Formula; Space group; Theory; Remark; Heat of formation [eV per atom]
Si2CGe; P-4m2, #115; DFT (PBE); doubtful: it includes the strain energy of another functional's geometry; 0.33